Simulation summary

Al2 Co3 Mn1 in #164
functional: r2SCAN
heat of formation: -0.41 eV/atom

NaLiGd2F8 in Cmcm
functional: r2SCAN
heat of formation: -3.95 eV/atom

C1 Y2 Zn1 in #194
functional: r2SCAN
heat of formation: -0.32 eV/atom

Sc2Fe5SnB2 in P4/mbm
functional: r2SCAN
heat of formation: -0.18 eV/atom

Hg3 I8 Rb2 in #8
functional: r2SCAN+rVV10
heat of formation: -0.77 eV/atom

Al3H7S in P3m1
functional: r2SCAN+rVV10
heat of formation: -0.18 eV/atom

Hf2ZrFeCu2Al3 in Amm2
functional: r2SCAN
heat of formation: -0.39 eV/atom

La6OsO12 in R-3
functional: r2SCAN
heat of formation: -3.21 eV/atom

Am1 F1 O1 in #166
functional: r2SCAN
heat of formation: -3.67 eV/atom

RbPdPaS3 in Cmcm
functional: r2SCAN+rVV10
heat of formation: -1.58 eV/atom

C3 Hf2 Nb1 in #71
functional: r2SCAN
heat of formation: -0.95 eV/atom

As2 H3 O8 Rb3 in #1
functional: r2SCAN
heat of formation: -1.58 eV/atom